| crystal | symmetry | functional | magnetic moment per atom [Bohr magnetons per atom] |
|---|---|---|---|
| Cr2GeC MAX phase | P63/mmc | DFT (PBE) | 0.00 |
| Ti2AlB2 | P-6m2 | DFT (PBE) | 0.00 |
| Gd15O20Se4Y | Pm, no. 6 | r2SCAN meta-GGA | 0.00 |
| BaCoO3 | Pbcm | r²SCAN+U | 0.00 |